DFT results

r²SCAN predicts that LuNi2Be3 in P6/mmm has a density of states at the Fermi energy of 0.45 per eV per atom.
HSE06 predicts that Rb3Li2ScF9 in P-3m1 has a theoretical energy gap for one spin direction of 9.49 eV.
r²SCAN predicts that DyMg2Cu9 in P63/mmc has an average net Bader charge per Dy atom of 1.60 e, an average net Bader charge per Mg atom of 1.55 e and an average net Bader charge per Cu atom of -0.52 e.
r²SCAN predicts that Pd6Au5In in Cmmm has a mean imaginary part of the interband dielectric function from 800 to 2500 nm of 26.
r²SCAN predicts that YSc in C2/m has a mean Y Bader volume of 26.6 Å³ and a mean Sc Bader volume of 28.6 Å³.
r²SCAN gives PdBiSb in P213 a bare Drude plasma energy of 3.29 eV, a lowest-energy plasmon of 14.87 eV, a −ε′/ε″ (633 nm) of 0.29, a solar absorptance of an opaque sample of 33 %, a visible light transmittance of a 10 nm film of 15 % and a mean imaginary part of the interband dielectric function from 800 to 2500 nm of 55.
r²SCAN predicts that AgSnSeF in P4/nmm has an electron effective mass m* of 0.62 m₀.
r²SCAN predicts that BaMgGa2Si in Imm2 has a mean imaginary part of the interband dielectric function from 800 to 2500 nm of 26.